CH2CCHC* → CHCCHC* + H* on Al/Cu-terminated θ-CuAl2(101) by harmonic transition-state theory on optB88-vdW//rev-vdW-DF2 (remark: the same calculation in rev-vdW-DF2 missed its lab check on barriers; the surface itself rearranges) -> log10 kf(200 °C) in s⁻¹ -2.3, log10 kf(300 °C) in s⁻¹ 0.4, log10 kf(400 °C) in s⁻¹ 2.2, log10 kb (s⁻¹ per site, unit coverages) at 300 °C 5.0
ordered Ga0.75Al0.25P (space group P-43m), interstitial N (N_i), ordered compound, μi set to the pure elements by r2SCAN with HSE06 band edges (remark: a lower state may be missing; not checked against measurements) -> formation energy with the Fermi level at midgap 2.07 eV, preferred defect charge q with the electron chemical potential at mid-gap 0.00 e
rutile SnO2 (space group P42/mnm), N on O's site next to N on O's site, charge 0, spin 1, about C2h symmetry by HSE06 hybrid DFT -> total spin population on the N atoms 1.88 electrons, total spin population on the O atoms 0.16 electrons, total spin population on the Sn atoms -0.03 electrons
one Ga atom on free-standing monolayer 1H-MoS2 with Re in place of one Mo, where it lands by r2SCAN+rVV10 (remark: this method missed its lab check) -> distance from the sheet's mid-plane 3.39 Å
gaseous GeF2Cl, name: chlorodifluorogermyl radical by G0W0@ωB97X-D3(BJ)//ωB97X-D3(BJ) (remark: not checked against measurements) -> BE of occupied level 13 (levels counted from the highest, degeneracies grouped) 19.2 eV, BE of occupied level 14 (levels counted from the highest, degeneracies grouped) 19.7 eV, BE of occupied level 15 (levels counted from the highest, degeneracies grouped) 26.1 eV, BE of occupied level 16 (levels counted from the highest, degeneracies grouped) 36.6 eV, BE of occupied level 17 (levels counted from the highest, degeneracies grouped) 37.2 eV
amorphous In-Zn oxide (In:Zn = 1:5), Zn atom (bonded to 4 O; to 5 O without the defect; 3.03 Å from the defect) at interstitial H (charge +1; as a hydroxyl; nearest metals Zn at 2.2 Å, Zn at 2.4 Å, Zn at 2.5 Å, Zn at 2.6 Å and Zn at 3.0 Å) by LAK on r2SCAN geometries (remark: such values missed their lab check; a learned potential made the glass; includes a lasting rearrangement of the glass) -> ⁶⁷Zn quadrupolar coupling constant C_Q 22.3 MHz
amorphous InGaO_x (In/Ga = 3/1), O atom (bonded to 3 In and 1 Ga; 2.73 Å from the defect) at two interstitial H from a split H2 (charge 0; as one H on metal and a hydroxyl; the metals nearest to either H are In at 1.9 Å, In at 2.4 Å, Ga at 2.4 Å, In at 2.5 Å and In at 2.9 Å) by HSE06 on r2SCAN geometries (remark: such values missed their lab check; a learned potential made the glass) -> oxygen-17 quadrupolar coupling C_Q -2.45 MHz
reaction Mo(CO)* → Mo* + CO* on Mo/Si-terminated tetragonal MoSi2(110) by r2SCAN+rVV10//rev-vdW-DF2 (remark: the same calculation in rev-vdW-DF2 missed its lab check) -> activation energy from the adsorbed reactant 0.05 eV
[Sn(C2O4)2(H2O)2](aq), octahedral, singlet, ligand bound by 4 carboxyl O; ligand, in any protonation state: oxalate by B3LYP-D4/C-PCM with 12 explicit outer waters -> average Sn–O(carboxyl) bond length 2.087 Å, average Sn–Ow bond distance 2.079 Å, number of hydrogen bonds donated to outer-sphere water molecules 4, no. of H-bonds accepted from outer H₂O 4
a shorted capacitor of wurtzite Zn0.67Mg0.33O (0001) between N-ended ZrN(111) electrodes, 8 cation planes thick, ordered alloy with zigzag chains of the rarer cation, rock-salt ZrN strained to fit the film, abrupt single-domain model by r2SCAN+rVV10 (remark: not checked against measurements; an electrode reconstructed; a band edge is near the Fermi level in r2SCAN+rVV10, so carriers may spill into the film) -> P⊥ (E = 0, mid-film structure, vs. layered hexagonal) 80.9 μC/cm², electric displacement at the centre of the film 79.6 μC/cm²
MgO (space group Fm-3m), C on O's site, charge +4, C relaxed off the site, like an interstitial beside a vacancy by HSE06 (partly with r2SCAN force constants) + T-matrix (remark: not checked against measurements; the defect's scattering is probably a little low; a charged defect's resonance can depend on the cell's size) -> lowest resonance frequency in phonon scattering from the phase shifts, including broad resonances 4.5 THz
amorphous Hf0.5Zr0.5O2 on amorphous SiO2, interstitial H (charge +1; 1.7 Å into the amorphous SiO2 from the interface; nearest its centre are H at 0.0 Å, O at 1.0 Å and Si at 2.3 Å) in a stack by PBEsol on HSE06 geometries (remark: atoms' shifts narrowly missed their lab check; one small model of the interface) -> initial-state contribution to the defect-induced Hf 4f binding-energy shift of an atom 2.8 Å from the defect's center 0.63 eV, change in Si 2p binding energy on introducing the defect (initial-state model, single atom, lower in value of 2 kinds of site 2.9 Å from the defect centre) 0.37 eV, defect-induced Si 2p BE shift without final-state effects (one atom 2.9 Å from the defect center, higher signed value of the 2 site types there) 0.47 eV, initial-state contribution to the defect-induced O 1s binding-energy shift of an atom 3.1 Å from the defect's center 0.22 eV, change in O 1s binding energy on introducing the defect (initial-state model, single atom, lower in value of 2 kinds of site 3.2 Å from the defect centre) 0.22 eV, defect-induced O 1s BE shift without final-state effects (one atom 3.2 Å from the defect center, higher signed value of the 2 site types there) 0.44 eV
reaction N2H4* → 2 NH2* on Ir(211) precovered with 1.6 (MeCp) per nm², supercell area of 1.82 nm² by harmonic transition-state theory on optB88-vdW//rev-vdW-DF2 (remark: the same calculation in rev-vdW-DF2 missed its lab check on clean surfaces' barriers) -> log10 kf(200 °C) in s⁻¹ 12.4, log10 kf(300 °C) in s⁻¹ 12.6, log10 kf(400 °C) in s⁻¹ 12.7, log10 kb (s⁻¹ per site, unit coverages) at 300 °C -10.0
NiSi(010) (clean surface, Pnma indexing, b = shortest axis), O atom (bonded to C; O-C 1.14 Å) of intact adsorbed Ni(CO)4, areal coverage of 0.89 per square nanometer by PBEsol ΔSCF on r2SCAN+rVV10 geometries (remark: not checked against measurements; the thin slab distorts; the surface is metastable, as it has a lower form; partly dissociated, with a bond stretched by over 18%; at best metastable, as a reacted form is lower; a charge-transfer final state, so the main line may lie higher) -> O 1s BE shift (after adding the work function of the surface without adsorbates, reference: O attached to C in Ni(CO)4 vapor) -2.37 eV
(NH2 + H)/AlN(10-10) at full coverage (one NH2 atop each surface Al, one H atop each surface N), band of the rock of NH2 bonded to Al (mixed with the Al-N stretch of NH2 bonded to Al; the lower in wavenumber of 2 such; 2 modes per cell) at the reacting site before the step N-H* + N-Hf(NH2)3* → (N)2Hf(NH2)2* + NH3 (earlier: HfCl4 binds at N-H and loses Cl as HCl, then NH3 replaces the grafted group's Cl with NH2, releasing HCl (three times)), 0.9 nm² surface cell by r2SCAN+rVV10 (remark: not checked against measurements) -> per-cell infrared absorption intensity for light polarized normal to the surface 3.1 km/mol
gas-phase dissociation GeMe3Et → GeMe2Et + CH3 by CCSD(T)//ωB97X-D3(BJ) (remark: not checked against measurements) -> bond dissociation energy D_0 3.48 eV
ordered Hf0.5Zr0.5O2 (space group Pc), defect pair of a substitutional N impurity at the O site and a substitutional Sr impurity at the Hf site (N_O–Sr_Hf), polar orthorhombic phase, Hf and Zr in alternate (001) planes, charge 0, spin 1/2, on the O site with 2 Hf and 1 Zr at a mean 2.11 Å, about C1 symmetry, nucleus: O with 2 Hf at 1.99 to 2.18 Å and 1 Zr at 2.12 Å, 2.72 Å from the atom with the most spin by HSE06 hybrid DFT -> p-orbital spin population in the atom's PAW sphere 0.015 electrons
cubic yttrium oxide (space group Ia-3), substitutional Ti impurity at the Y site (Ti_Y), energetically preferred configuration in each charge state by HSE06 hybrid DFT (remark: the supercell may bias an open shell's anisotropy; not checked against measurements) -> hydrostatic strain-induced shift in formation energy for charge state q = 0 at ΔV/V = -1.5% -150 meV, hydrostatic strain-induced shift in formation energy for charge state q = 0 at ΔV/V = +1.5% 143 meV, E_f(ε) − E_f(0) for charge state q = 0, biaxial strain ε = -2% in the (001) plane, most favorable orientation -212 meV, E_f(ε) − E_f(0) for charge state q = 0, biaxial strain ε = +2% in the (001) plane, most favorable orientation 180 meV, formation energy at -1% strain under [110] uniaxial stress relative to the unstrained crystal, charge state 0, energetically most favourable orientation -47 meV, formation energy at +1% strain under [110] uniaxial stress relative to the unstrained crystal, charge state 0, energetically most favourable orientation 33 meV
RhAl (space group Pm-3m), Os migration by the vacancy mechanism, on Rh's site, paired with a vacancy of Rh by optB86b-vdW on r2SCAN geometries (remark: not checked against measurements; activation energies built on it missed their lab check) -> migration barrier in all three dimensions 4.40 eV, peak energy of the highest impurity–vacancy exchange step, measured from the most strongly bound impurity–vacancy pair 4.40 eV
hexagonal gallium nitride, defect pair of a substitutional P impurity at the N site and a Ga vacancy (P_N–V_Ga), total magnetic moment 0 μB for q = -1 and 1 μB for q = -2 by r2SCAN meta-GGA (remark: the same atoms are lower as another defect; such barriers missed their lab check, and real ones can be far lower) -> ΔEb for electron capture, q = -1 (classical, from potential energy curves along the configuration coordinate) 0.04 eV, height of the crossing point above the initial-state minimum in the configuration coordinate diagram, hole capture at q = -2 1.94 eV
clean InN(000-1)-(2×2) surface with In adatoms, reaction SiH4(g) → SiH3* + H* (dissociative adsorption; SiH3 goes to the N rest atom and H to the In adatom) at an adatom and the nearest rest atom (bare In and bare N), 1.30 nm² supercell by rev-vdW-DF2//r2SCAN+rVV10 (remark: r2SCAN+rVV10 missed its lab check on barriers) -> transition-state energy relative to the adsorbed state 0.00 eV, transition state energy with respect to the isolated reactants -0.55 eV, activation energy of the reverse reaction 2.31 eV, overall energy barrier (largest rise from any state to a later one) 0.00 eV
m-hafnium oxide, defect pair of a substitutional N impurity at the O site and a substitutional Sn impurity at the Hf site (N_O–Sn_Hf), energetically preferred configuration in each charge state by HSE06 hybrid DFT (remark: not checked against measurements) -> relaxation volume in charge state +2 with the Fermi level at the valence band maximum 2.8 Å³, ΔV_rel (q = +2, EF = EC) 2.9 Å³
HF-assisted aqueous H2O2 oxidation of Si-H in the Si(SiH3)F2-H model cluster of silicon, 3 additional explicit water molecules, 1 M preassociated etchant, stepwise oxidation by DLPNO-CCSD(T)/CBS//B3LYP-D4 plus ωB97M-V/SMD solvation (remark: this method missed its lab check) -> Gibbs energy change ΔG for forming the prereaction complex from the separated reactants at 25 °C 26.2 kJ mol⁻¹, G(adduct intermediate) − G(separated reactants) at 25 °C 49.2 kJ mol⁻¹, ΔG‡ of TS2 for H transfer with O–H formation, Si–H cleavage and O–O cleavage at 25 °C, measured from the separated reactants 87.3 kJ mol⁻¹, Gibbs free energy change from the separated reactants to the product complex at 25 °C -457.4 kJ mol⁻¹
Ti2N (dititanium nitride) (space group P4_2/mnm), interstitial I (I_i), most stable site, I next to 8 Ti and 3 N, host Ti/N displaced off the lattice sites, I taken from HI with release of H2 by r2SCAN+rVV10 on rescaled r2SCAN geometries (remark: not checked against measurements; the lowest interstitial has a host atom off its site, which may take a high barrier to reach; in the undisturbed crystal it would dissolve less, bind to vacancies more strongly and perhaps move faster; the small cell strains the interstitial, raising its energy) -> heat of solution without zero-point correction 6.65 eV, solution energy including r2SCAN zero-point energy 6.68 eV
N dangling bond + F, backed by two Si, near the interface of Si3N4 on polar GaN faces, amorphous Si3N4 on GaN(000-1) (N face), interface no. 2, 2.5 Å from the interface into the Si3N4 by HISS (remark: one site in one model; a lower structure may be missing; the passivant doesn't stay bonded at the defect; the defect moves or rebonds away from this site; the same calculation in HSE06 missed its lab check) -> thermodynamic charge-state transition energy (+1/0) from the valence band top of GaN 2.68 eV
amorphous Ga-Zn oxide (Ga:Zn = 2:1), Zn atom (bonded to 4 O; 3.13 Å from the defect) at interstitial H (charge -1; as H on metal; nearest metals Zn at 1.6 Å, Zn at 1.7 Å, Zn at 2.8 Å, Ga at 3.0 Å and Zn at 3.1 Å) by HSE06 on r2SCAN geometries (remark: such values missed their lab check; a learned potential made the glass; usually not the lowest form at this charge) -> ⁶⁷Zn quadrupolar coupling constant C_Q 23.2 MHz
near-interface dangling-bond defect on a Si atom bonded to two other Si atoms and one O, in Al-doped HfO2/SiO2 on (001) silicon, 0.4 Å into the Si from interface 4, the lower (001) face of Si against SiO2, total charge 0, reaction: Si• + H2 → Si-H + H by LC-ωPBE (remark: one path at one site in one model; the released atom ends up bonded, not free; an end point may not be fully relaxed; the path dips below its start; the reactants have a lower arrangement; the same calculation in HSE06 missed its lab check) -> ETS − EIS 0.72 eV, energy change of the reaction (products minus reactants) -0.25 eV
bare Co(0001), Si atom (bonded to 3 H and N, and to 3 Co of the surface; one of 2 alike) of intact adsorbed trisilylamine, coverage 1.19 per nm² by RPBE ΔSCF on r2SCAN+rVV10 geometries (remark: its lab check passed, but had no case like this; at best metastable, as a reacted form is lower) -> EB(Si 2p3/2) (EF = 0, calibrated to one experimental line) 100.44 eV
dimerized Si(100)-(2×1) slab with one Si–OH and one Si–H bond per dimer (all Si–OH on the same side of the row), band of the torsion of OH bonded to Si (one mode per cell) at the reacting site before the step O-H* + O-MoO2Cl* → (O)2MoO2* + HCl (earlier: MoO2Cl2 binds at O-H and loses Cl as HCl), 1.2 nm² surface cell by rev-vdW-DF2 (remark: not checked against measurements) -> per-cell infrared absorption intensity for light polarized normal to the surface 1.0 km/mol
V_S near the a-Al2O3/1L-MoS2 interface, interface 1, 1.5 Å into the single-layer MoS2, bonded to 3 Mo by HSE06+D3(BJ) (remark: one site in one model; a broken-symmetry spin state; this method missed its lab check; includes rebonding) -> vertical 0 → -1 transition level above the valence band maximum of monolayer MoS2 1.71 eV, ionic relaxation energy in charge state -1 after a vertical transition from charge state 0 0.31 eV, vertical -1 → 0 transition level above the valence band maximum of monolayer MoS2 1.13 eV, ionic relaxation energy in charge state 0 after a vertical transition from charge state -1 0.27 eV, 1D configuration coordinate offset ΔQ, charge states 0/-1 5.0 amu^½ Å
gaseous CF2ICF2I, name: tetrafluoro-1,2-diiodoethane by binary-encounter-Bethe (BEB) theory on G0W0 levels//ωB97X-D3(BJ) (remark: not checked against measurements) -> Maxwellian EII rate coefficient at kT_e = 2 eV 4.8e-16 m³/s, Maxwellian EII rate coefficient at kT_e = 3 eV 3.8e-15 m³/s, Maxwellian EII rate coefficient at kT_e = 5 eV 2.4e-14 m³/s, Maxwellian EII rate coefficient at kT_e = 10 eV 1.2e-13 m³/s
a free-standing (-111) film of 6 cation layers cut from monoclinic (P21/c) HfO2, 2×1 cell, bare, doped with 2 Y for Hf and 1 O vacancy per 87 Å² cell, dopants in the outermost cation layer by one-shot HSE06 on r2SCAN+rVV10 orbitals and geometries (remark: not checked against measurements; the k-mesh can miss a band edge) -> dopant-side surface ionization potential 7.07 eV, VBM depth below the far-side vacuum level 7.60 eV, electron affinity of the surface near the dopants 1.71 eV, electron affinity (E_vac − EC), far face 2.24 eV, calculated band-gap energy (counting any surface states) 5.4 eV